Simulation summary

r2SCAN on r2SCAN+rVV10 geometries gives intact adsorbed HfCp2Me2 on bare Ru(0001) (coverage 0.99 per nm²) (remark: partly dissociated, with a bond stretched by over 18%) a surface work function in the presence of the adsorbate of 3.22 eV.